First-principles data

Calculations on zinc-blende ZnS in F-43m (+4.5% shear strain between [001] and [110]) with PET-OMAD-S (machine-learned potential) yield an energy relative to the unstrained cell of 5.741 meV/atom and a shear stress of 2.140 GPa.
Calculations on indium(III) phosphide (-2% [111] uniaxial strain) with PBE yield a computed band gap of 0.61 eV. Experimentally, unstrained InP (cubic (-43m), F-43m) has a band gap of 1.35 eV.
Calculations on MoTiC in I4̄m2 with r2SCAN yield a density of states within about 0.2 eV of the Fermi level of 0.519 states/eV per atom, a shear modulus (Hill average) of 98.69 GPa, a Young's modulus (Hill average) of 255.0 GPa, an elastic constant C11 of 444.5 GPa, an elastic constant C12 of 116.4 GPa and an elastic constant C13 of 128.4 GPa.
With PBE, we obtain for CuLaSb₂ in P4/nmm (remark: doubtful: the k-mesh, or the interpolation on it, may be too coarse) a density of states within about 0.2 eV of the Fermi level of 0.321 states/eV per atom.